Computed values

r2SCAN meta-GGA gives orthorhombic HfN4TaV2 [Pmm2] (at the lattice parameters of TaNbV2N4) a ρ(300 K) of 45.1 μΩ cm.